crystal & symmetry & theory & result \\
\hline
Sc$_{3}$GaAlN$_{5}$ & R3m, #160 & HSE06 hybrid DFT & mean electron effective mass 1.84 electron masses \\
Cr$_{3}$VCN & Imm2, #44 & MACE-MPA-0 (machine-learned potential) & volume 10 Å³ per atom \\
MgTi2C & R3m & r2SCAN meta-GGA & resistivity times mean free path, ρλ (in the basal plane) 11.68 10⁻¹⁶ Ω m²; resistivity times mean free path, ρλ (along c) 29.59 10⁻¹⁶ Ω m² \\
KRhSe$_{2}$ & P$\bar{3}$m1, #164 & DFT (PBEsol) & lowest optical phonon at the zone centre (negative if imaginary) 96.40 cm⁻¹ \\